Calculated properties

formula; space group; system; functional; electronic density of states near the Fermi level (within about 0.4 eV) [states/eV per atom]
Mg3RhIn3; P63/mmc; Ga substituting for In, 1 in 12; optPBE-vdW; 0.399